hybrid DFT (HSE06) gives tetragonal HfCe$_3$O$_8$ [No. 123] a computed band gap of 3.4 eV.